DFT results

When ScInO3 (space group No. 148) is calculated with r²SCAN+rVV10, the formation energy is -2.9 eV per atom.
We ran r2SCAN meta-GGA on the (11-20) facet of magnesium silicon nitride (space group No. 156) (film thickness 7.7 Å) and found that its electron affinity is 2.8 eV.
When TiTaSi2 (space group No. 187) is calculated with PET-OMAD-S (machine-learned potential), the volume is 15 Å³ per atom.
When Sb substituting for Se in a sheet of Al2TeSe (1 in 9) is calculated with WC, the net spin moment of the cell is 0.995 μB and the largest spin moment on one atom is 0.184 μB.
We ran r2SCAN meta-GGA on a (10-10) thin film of TaW2 (approx. thickness: 8 Å, orientation: {211} (parent cubic basis)) and found that its work function is 4.3 eV.
We ran r2SCAN meta-GGA on Pt substituting for Cu in θ-CuGa2 (space group P4/mmm) (1 in 8) (remark: doubtful: it includes the strain energy of another functional's geometry) and found that its substitution energy is -1.4 eV.
When a neutral indium-site vacancy (V_In) (next to 1 As and 3 Sb) in In3Ga2As3Sb2 (space group No. 8) (30-atom cell, μ_i = μ_i(pure element)) is calculated with r2SCAN meta-GGA, the formation energy is 2.0 eV.
When Fe substituting for V in MoVS4 (space group P-6m2) (1 in 4) is calculated with PBE+D3(BJ) (remark: doubtful), the net spin moment of the cell is 0.000 μB.
When the (1 0 0) facet of ScVAlAs (space group No. 31) (film thickness 7.5 Å) is calculated with DFT (PBEsol), the work function is 3.8 eV.
When Al6As4SbP (space group Cm) is calculated with WC, the volume is 24 Å³ per atom.
When a neutral interstitial lithium atom (Li_i) in calcite calcium carbonate (supercell size: 40 atoms) is calculated with MS2, the net spin moment of the cell is 1 μB and the largest spin moment on one atom is 0.303 μB.
We ran DFT-LDA on the (111) surface of AuSn2 (space group Fm-3m) (3.9 Å film) and found that its work function is 4.4 eV.
When Ti3Sn (space group No. 221) is calculated with DFT (PBE), the density of states within about 0.4 eV of the Fermi level is 1.461 states/eV per atom.
We ran rev-vdW-DF2 on neutral antisite silicon on the titanium sublattice (Si_Ti) in Ti2CoNiSi8 (space group No. 65) (supercell size: 24 atoms) and found that its density of states within about 0.4 eV of the Fermi level is 0.427 states/eV per atom.
We ran RPBE on a neutral nitrogen-site vacancy (V_N) (next to 6 Mo) in WMo3N4 (space group No. 187) (32-atom cell, μ_i = μ_i(pure element)) (remark: doubtful: it includes the strain energy of another functional's geometry) and found that its formation energy is 1.3 eV.
When a neutral N vacancy (site 3 of 6) in W3Mo5N8 (space group Cm) (32-atom cell) is calculated with r2SCAN meta-GGA, the mean outward shift of the defect site's first shell of neighbours is 0.031 Å and the largest shift of a host atom is 0.182 Å.
When a neutral As vacancy (next to 1 Al and 3 In) in In2AlPAs2 (space group P3m1) (24-atom cell) is calculated with mBJ (remark: doubtful: the moment doesn't fit the electron count, so bands are partly filled on this k-mesh), the net spin moment of the cell is 0.564 μB and the largest spin moment on one atom is 0.069 μB.
We ran PET-OMAD-S (machine-learned potential) on the (110) surface of antifluorite Mg2Sn (space group Fm-3m) (14.3 Å film) and found that its surface energy is 0.7 J/m².
When K2Cu2Cl3Br3 (space group Cm) is calculated with DFT (PBE), the density of states within about 0.4 eV of the Fermi level is 0.575 states/eV per atom.
When beta-LiPb is calculated with PBE+SOC, the density of states within about 0.2 eV of the Fermi level is 0.363 states/eV per atom and the mean Fermi velocity is 10.98 10⁵ m/s.
When a freestanding sheet of Zr2VSe6 is calculated with DFT (PBE), the work function is 5.5 eV.
When a neutral S vacancy (site 5 of 8) in a sheet of BiIr2NbS8 (36-atom cell) is calculated with r2SCAN meta-GGA (remark: doubtful), the ionization energy is 5.9 eV.
When a neutral As vacancy (site 5 of 6) in Zr2As3P (space group Pm) (24-atom cell, from the pure elements) is calculated with DFT (PBEsol) (remark: doubtful: it includes the strain energy of another functional's geometry), the formation energy is 2.6 eV.
When HfTaC2 (space group No. 166) is calculated with DFT (PBEsol), the density of states within about 0.4 eV of the Fermi level is 0.274 states/eV per atom.